{"formula": "K₂YNb₅O₁₅", "sg": "Cmmm, #65", "xc": "r²SCAN", "occupation n_2p per O atom": 4.9, "band center ε_2p − E_VBM of occupied O states [eV]": -2.56}